| Formula | Symmetry | Method | Average volume per atom [Å³/atom] |
|---|---|---|---|
| rhombohedral TlYS2 | #166 | r2SCANh | 26.2 |